| formula | system | theory | remark | ω_harm (intensity-weighted mean) [cm-1] |
|---|---|---|---|---|
| amorphous SiO2 with 4.1 OH per nm² | band of the antisymmetric deformation of CH3 bonded to N (2 modes per cell) at the reacting site after the step (O)2Hf(NEtMe)2* + H2O → (O)2Hf(NEtMe)(OH)* + HNEtMe (earlier: Hf(NEtMe)4 binds at O-H and loses NEtMe as HNEtMe, then the grafted group loses NEtMe as HNEtMe to another O-H), 1.5 nm² cell | rev-vdW-DF2 | such values missed their lab check in r2SCAN+rVV10; one small patch, and a learned potential made the glass; the product may have lower forms | 1433 |